DFT results

CaMgRh2In2 [P21/m], spin-unpolarized | DFT-r2SCAN | volume per atom 20 Å³/atom